1. exit-channel complex of the gas-phase WF6 + In(CH3)3 → W(CH3)F5 + In(CH3)2F ligand exchange, singlet state: ωB97M-V//ωB97X-D3(BJ) (remark: not checked against measurements) enthalpy change from the free reactants at 298 K -86.5 kJ/mol
2. exit-channel complex of the gas-phase GaF3 + SnCl4 → GaClF2 + SnCl3F ligand exchange, singlet state: PBE0-D3(BJ)//ωB97X-D3(BJ) (remark: not checked against measurements) enthalpy change from the free reactants at 298 K -100.6 kJ/mol